DFT results

A Cl atom (bonded to W; Cl-W 2.26 Å; one of 2 alike) of intact adsorbed WCl5 on Ir(111) slab with a p(2×2) array of O adatoms in threefold fcc positions (¼ monolayer) (coverage 0.98 per nm²) was studied in r2SCAN+rVV10 (remark: a bond of the surface opens), where its Δz above the uppermost heavy atom of the adsorbate-free surface equals 3.3 Å.
Within DFT-r2SCAN, mode I cleavage on (010) in TiSi2 (titanium disilicide) (space group Fddd, #70) (C54 structure, axes b < a < c, cut between atomic planes 1.20 Å apart, with Ti and Si outermost on both sides) is found to have a cohesive stress at a rigid separation of 0.15 Å of 16.0 GPa, a cohesive stress at a rigid separation of 0.3 Å of 25.8 GPa, a cohesive stress at a rigid separation of 0.45 Å of 30.9 GPa, a cohesive stress at a rigid separation of 0.6 Å of 32.7 GPa, a cohesive stress at a rigid separation of 0.8 Å of 31.5 GPa and a cohesive stress at a rigid separation of 1.05 Å of 26.0 GPa.
The reaction O-[C3H9Si]* + AlCl3 → O-AlCl2* + [C3H9Si]Cl at a full inhibitor layer of (dimethylamino)trimethylsilane (bound by SiMe3(NMe2) + H* → SiC3H9* + C2H7N; 2.8 per nm²), less one molecule per cell, on a-SiO2 slab with 4.1 surface OH per nm² (1.45 nm² cell, gas at 10 Pa) was studied in transition-state theory on HSE06-D3(BJ)//r2SCAN+rVV10 (remark: not checked against measurements; one patch of a glass that a learned potential made; the slab has a lower form; with estimated vibrations), where its log10(r_net / s⁻¹) per site at 150 °C, competing reactions neglected equals -6.9, its log10(r_net / s⁻¹) per site at 250 °C, competing reactions neglected equals -3.2 and its log10(r_net / s⁻¹) per site at 350 °C, competing reactions neglected equals -1.8.
Within DFT-r2SCAN, Si impurity at the fcc Cu Σ9 (221)[1-10] symmetric tilt GB (substituting for Cu, 1.3 solute atoms per nm²) is found to have a nearest-neighbour Si–Cu spacing (minimum) of 2.33 Å, a Si solute Bader net charge of 0.13 e and an expansion normal to the boundary relative to the clean boundary of -0.02 Å.
gaseous CaI2 (name: calcium diiodide) was studied in ωB97M-V//ωB97X-D3(BJ) (remark: not checked against measurements), where its first vertical ionization energy equals 9.30 eV, its IE_ad (rearranged cation structure) equals 8.55 eV and its electron affinity E(optimized neutral) − E(optimized anion) equals 1.13 eV.
Within ωB97M-V//PBE0-D3(BJ), the gas-phase reaction Mg(EtCp)2 + H2O → Mg(EtCp)(OH) + EtCpH (remark: not checked against measurements; the saddle lies below the separated products; the barrier from the reactants' complex may be much higher) is found to have a one-step enthalpic barrier at 298 K, measured from the isolated reactants of 15.4 kJ mol⁻¹, a single-step activation free energy from separated reactants at 298 K and 1 bar of 60 kJ mol⁻¹, a single-step activation free energy from separated reactants at 500 K and 1 bar of 90 kJ mol⁻¹ and a single-step activation free energy from separated reactants at 700 K and 1 bar of 120 kJ mol⁻¹.
An O atom (bonded to 1 In, 1 Ga and 2 Zn; 3.87 Å from the defect) at interstitial H (charge -1; as H on metal; nearest metals Zn at 1.8 Å, In at 1.9 Å, Zn at 2.5 Å, Ga at 2.8 Å and In at 3.1 Å) in low-density amorphous InGaZnO4 (5.53 g/cm³) was studied in DFT-r2SCAN (remark: such values missed their lab check; a learned potential made the glass; usually not the lowest form at this charge), where its ¹⁷O QCC (C_Q) equals 2.65 MHz and its η (EFG) equals 0.05.
Within scalar-relativistic r2SCAN, the isolated neutral K–Cu diatomic system (lowest electronic state found, relative to the separate atoms) (remark: not checked against measurements) is found to have an interaction energy at a separation of 1.1 Å of 45.53 eV, an interaction energy at a separation of 1.2 Å of 28.90 eV, an interaction energy at a separation of 1.3 Å of 18.16 eV, an interaction energy at a separation of 1.4 Å of 11.31 eV, an interaction energy at a separation of 1.5 Å of 6.964 eV and an interaction energy at a separation of 1.6 Å of 4.193 eV.
The band of the Mo-N stretch of N bonded to Mo and Si (mixed with the twist of NH2 bonded to two Si; Si-N stretch of N bonded to Mo and Si; one mode per cell) at the reacting site before the step N-MoF5* + NH3 → N-MoF4(NH2)* + HF (earlier: MoF6 binds at N-H and loses F as HF; one surface proton had also moved) on (0001) surface of β-Si3N4 bearing 6.0 NH2 and 6.0 NH per square nanometer (1.5 nm² cell) was studied in DFT-PBEsol (remark: such values missed their lab check in r2SCAN+rVV10), where its harmonic vibrational frequency equals 1070 cm⁻¹.
One impact of a neutral 15 eV Ar atom on bare monoclinic HfO2(-111) (incident along the normal, aimed at a point 0.1 Å from the middle of the widest gap between the top atoms, on a line that passes 0.30 Å from O 2.0 Å below the top and 1.78 Å from Hf 1.5 Å below the top, slab at 0 K, depths below the host's highest atom, negative above it) was studied in r2SCAN molecular dynamics (remark: one trajectory, not a mean), where its instantaneous projectile kinetic energy (t = 50.9 fs) equals 0.56 eV, its instantaneous projectile kinetic energy (t = 69.4 fs) equals 4.79 eV, its instantaneous projectile kinetic energy (t = 82 fs) equals 6.43 eV, its instantaneous projectile kinetic energy (t = 93.4 fs) equals 7.17 eV, its instantaneous projectile kinetic energy (t = 104.3 fs) equals 7.42 eV and its instantaneous projectile kinetic energy (t = 115.1 fs) equals 7.46 eV.
Within CCSD(T)//ωB97X-D3(BJ), the gas-phase formation of GeCl3OCH3 and HCl from GeCl4 and CH3OH by protonolysis is found to have a heat of reaction ΔH at 298 K of 10.0 kJ mol⁻¹.
A substitutional aluminum impurity at the boron site (Al_B) in zinc-blende boron phosphide (space group F-43m, #216) was studied in DD-RSH-CAM, where its only stable charge state q equals 0.00 e.
Within LC-ωPBE-D3(BJ)/SMD//B3LYP-D4, the aqueous cleavage of the Si-F bond of Si(OSiH3)3-F (a cluster model of fluorinated SiO2) by water (3 further explicit waters, in pure water, associative path) (remark: this method missed its lab check; the change with temperature is unreliable) is found to have a per-bond log10 TST rate (rate in s⁻¹) in water alone at T = 80 °C of 1.7 and a per-bond log10 TST rate (rate in s⁻¹) in water alone at T = 160 °C of 1.9.
interstitial H near the interface of SiO2 on the polar faces of GaN (3.4 Å into the amorphous SiO2 from interface 2, the N face, (000-1), of GaN against SiO2, bonded to 1 O at charge +1, bonded to 1 Ga at charge -1) was studied in TASK (remark: one site in one model; shallow levels aren't counted; includes a wider rearrangement of the stack), where its lowest-energy charge state with the Fermi level at the GaN valence band edge equals 1 e and its charge state with the lowest formation energy for E_F at the CBM of GaN equals -1 e.
CaGa2Al2 (space group I4/mmm, #139) (r2SCAN structure) was studied in r2SCAN + Boltzmann transport with a constant relaxation time (remark: this method missed its lab check on Hall coefficients for a constant mean free path; the mean Hall coefficient's sign depends on the scattering that is assumed; so anisotropic that a polycrystal's value can lie far from the mean), where its low-field Hall coefficient R_0 for H ∥ a at T = 295 K equals 2.75 ×10⁻¹⁰ m³/C, its normal Hall coefficient at 295 K in a weak magnetic field parallel to c (negative for n-type conduction) equals -1.85 ×10⁻¹⁰ m³/C and its directionally averaged low-field Hall coefficient R_0 at T = 295 K equals 1.22 ×10⁻¹⁰ m³/C.
Within r2SCAN+rVV10, GaMe3 adsorbed on bare rutile TiO2(110) (coverage 0.87 per nm², intact) (remark: at best metastable, as a reacted form is lower in r2SCAN+rVV10) is found to have a total Bader charge summed over the adsorbate atoms, net of nuclear charge of 0.09 e and an E_vac(after adsorption) − E_vac(before adsorption) of -0.28 eV.